First-principles data

Crystal & Space group & Case & Theory & Remark & Result & experiment \\
\hline
RhNaRb$_{2}$F$_{6}$ & Fm$\bar{3}$m, cubic & (110) surface plane, film 6.0 angstroms in thickness & HSE06 & - & calculated E$_{gap}$ 4.29 eV & - \\
barium titanium oxide & C2/c, monoclinic & (001) surface plane, film 8.9 angstroms in thickness & PBEsol & - & E$_{vac}$ − E$_{CBM}$ 1.82 eV & BaTiO3 (P4mm): electron affinity = 3.82 eV \\
W$_{3}$Nb$_{4}$C$_{3}$N$_{4}$ & P3m1, trigonal & As substituting for N (AsN) (site 4 of 4), 25% As substitution & HSE06 & - & density of states N(E) averaged over approximately E$_{F}$ ± 0.4 eV 0.203 states/eV per atom & - \\
InNb$_{2}$ & I4/mmm, tetragonal & neutral In vacancy (VIn), 27-atom host supercell & SG4 & - & density of states N(E) averaged over approximately E$_{F}$ ± 0.4 eV 0.896 states/eV per atom & - \\
CaZn11 & I41/amd & Mg substituting for Zn (site 1 of 3), 1 in 22 & PBEsol & - & density of states N(E) averaged over approximately E$_{F}$ ± 0.4 eV 0.203 states/eV per atom & - \\
Y$_{2}$S$_{2}$Se & Immm, orthorhombic & (100) surface plane, film 12.0 angstroms in thickness & MVS & - & ionization energy 5.10 eV & - \\
Cs$_{4}$HClBr$_{2}$ & P2/m, monoclinic & S substituting for Br (SBr) (site 2 of 2), 1 in every 8 substituted & HSE06 & doubtful & largest on-site spin moment 0.899 μ_B & - \\
Co$_{2}$MnTi & P4/mmm, tetragonal & - & LDA (VWN) & doubtful: it includes the strain energy of another functional's geometry & mixing enthalpy with respect to Pm$\bar{3}$m TiCo and Pm$\bar{3}$m MnCo -56.81 meV atom⁻¹ & - \\
ZrHfS$_{2}$Se$_{2}$ & Cm, monoclinic & 2D slab, thickness 1 layer & sX-LDA & - & calculated min. direct gap 1.177 eV & - \\
yttrium(III) fluoride & P$\bar{3}$c1, trigonal & (0001) surface plane, film 6.9 angstroms in thickness & AM05 & - & ionization energy 8.55 eV & - \\
NbScSi & P4/nmm, tetragonal & - & HSE03 & - & calculated E$_{gap}$ 0.00 eV & - \\
TiCu2Ga & Fm-3m & Pt substituting for Cu, 1 in 16 & HSE06 & - & density of states N(E) averaged over approximately E$_{F}$ ± 0.4 eV 0.285 states/eV per atom & - \\
AlGaSrS$_{4}$ & P4/nbm, tetragonal & - & PET-OMat-S (machine-learned potential) & without LO-TO splitting & ω$_{max}$(Γ) 469 cm⁻¹ & - \\
AgMgBa & P4/nmm, tetragonal & - & LDA & - & density of states N(E) averaged over approximately E$_{F}$ ± 0.4 eV 0.703 states/eV per atom & - \\
HfTa2NbC4 & Pmm2 & Sn substituting for Ta (site 2 of 2), 1 in 8 & PBEsol & - & density of states N(E) averaged over approximately E$_{F}$ ± 0.4 eV 0.297 states/eV per atom & - \\
CuPt & I4$_{1}$/amd, tetragonal & - & HSE06 & - & density of states N(E) averaged over approximately E$_{F}$ ± 0.4 eV 0.463 states/eV per atom & - \\